Simulation summary

Task: estimate the r2SCAN+rVV10 and r2SCAN result for Sr2CdAs2 (Cmc21).
Answer: 44 component of the elastic stiffness tensor in Voigt notation 24.3 GPa, 55 component of the elastic stiffness tensor in Voigt notation 34.8 GPa and 66 component of the elastic stiffness tensor in Voigt notation 36.1 GPa

Q: What does r2SCAN+U and HSE06 give for Ni2FeTaO6 (R3)?
A: The 11 component of the elastic stiffness tensor in Voigt notation is 325 GPa, the 12 component of the elastic stiffness tensor in Voigt notation is 149 GPa, the 13 component of the elastic stiffness tensor in Voigt notation is 140 GPa, the 33 component of the elastic stiffness tensor in Voigt notation is 297 GPa, the 44 component of the elastic stiffness tensor in Voigt notation is 79.8 GPa and the 14 component of the elastic stiffness tensor in Voigt notation is 5.5 GPa.

Q: What does r2SCAN+U and HSE06 give for BaCuFeF7 (Cc)?
A: The 44 component of the elastic stiffness tensor in Voigt notation is 36.9 GPa, the 55 component of the elastic stiffness tensor in Voigt notation is 32.4 GPa, the 66 component of the elastic stiffness tensor in Voigt notation is 25.0 GPa, the 15 component of the elastic stiffness tensor in Voigt notation is 3.0 GPa, the 25 component of the elastic stiffness tensor in Voigt notation is -0.6 GPa and the 35 component of the elastic stiffness tensor in Voigt notation is 8.3 GPa.

Task: estimate the r²SCAN result for Hf3Pd4Sb4 (I-42m).
Answer: 11 component of the elastic stiffness tensor in Voigt notation 163 GPa, 12 component of the elastic stiffness tensor in Voigt notation 92.9 GPa, 13 component of the elastic stiffness tensor in Voigt notation 91.1 GPa, 33 component of the elastic stiffness tensor in Voigt notation 163 GPa, 44 component of the elastic stiffness tensor in Voigt notation 53.2 GPa and 66 component of the elastic stiffness tensor in Voigt notation 60.0 GPa

Q: What does r²SCAN give for Ag2CuPS4 (I-4)?
A: The 11 component of the elastic stiffness tensor in Voigt notation is 89.6 GPa, the 12 component of the elastic stiffness tensor in Voigt notation is 63.5 GPa, the 13 component of the elastic stiffness tensor in Voigt notation is 59.3 GPa, the 33 component of the elastic stiffness tensor in Voigt notation is 77.1 GPa, the 44 component of the elastic stiffness tensor in Voigt notation is 8.7 GPa and the 66 component of the elastic stiffness tensor in Voigt notation is 24.3 GPa.

Task: estimate the r²SCAN result for MgTa2S4 (Imm2).
Answer: 11 component of the elastic stiffness tensor in Voigt notation 216 GPa, 12 component of the elastic stiffness tensor in Voigt notation 42.6 GPa, 13 component of the elastic stiffness tensor in Voigt notation 53.8 GPa, 22 component of the elastic stiffness tensor in Voigt notation 184 GPa, 23 component of the elastic stiffness tensor in Voigt notation 43.9 GPa and 33 component of the elastic stiffness tensor in Voigt notation 214 GPa

Task: estimate the r²SCAN result for Y2Cu2O2TeSe (P4mm).
Answer: 11 component of the elastic stiffness tensor in Voigt notation 181 GPa, 12 component of the elastic stiffness tensor in Voigt notation 47.1 GPa, 13 component of the elastic stiffness tensor in Voigt notation 56.1 GPa, 33 component of the elastic stiffness tensor in Voigt notation 113 GPa, 44 component of the elastic stiffness tensor in Voigt notation 22.1 GPa and 66 component of the elastic stiffness tensor in Voigt notation 44.0 GPa

Task: estimate the r²SCAN result for barium chlorate (Ba(ClO3)2) (Fdd2).
Answer: 44 component of the elastic stiffness tensor in Voigt notation 21.2 GPa, 55 component of the elastic stiffness tensor in Voigt notation 13.7 GPa and 66 component of the elastic stiffness tensor in Voigt notation 10.2 GPa

Q: What does r2SCAN+U and HSE06 give for ZnCoGeO4 (P4122)?
A: The 11 component of the elastic stiffness tensor in Voigt notation is 320 GPa, the 12 component of the elastic stiffness tensor in Voigt notation is 107 GPa, the 13 component of the elastic stiffness tensor in Voigt notation is 150 GPa, the 33 component of the elastic stiffness tensor in Voigt notation is 238 GPa, the 44 component of the elastic stiffness tensor in Voigt notation is 101 GPa and the 66 component of the elastic stiffness tensor in Voigt notation is 54.1 GPa.

Task: estimate the r²SCAN result for CaBi2PdO6 (R3).
Answer: 15 component of the elastic stiffness tensor in Voigt notation -17.9 GPa

Q: What does r²SCAN give for RuSbAs (Pmn21)?
A: The 11 component of the elastic stiffness tensor in Voigt notation is 234 GPa, the 12 component of the elastic stiffness tensor in Voigt notation is 39.1 GPa, the 13 component of the elastic stiffness tensor in Voigt notation is 90.8 GPa, the 22 component of the elastic stiffness tensor in Voigt notation is 332 GPa, the 23 component of the elastic stiffness tensor in Voigt notation is 95.5 GPa and the 33 component of the elastic stiffness tensor in Voigt notation is 281 GPa.

Q: What does r2SCAN+rVV10 and r2SCAN give for CuAuAl2Te4 (I-4)?
A: The 11 component of the elastic stiffness tensor in Voigt notation is 78.8 GPa, the 12 component of the elastic stiffness tensor in Voigt notation is 47.9 GPa, the 13 component of the elastic stiffness tensor in Voigt notation is 49.6 GPa, the 33 component of the elastic stiffness tensor in Voigt notation is 78.2 GPa, the 44 component of the elastic stiffness tensor in Voigt notation is 30.9 GPa and the 66 component of the elastic stiffness tensor in Voigt notation is 31.8 GPa.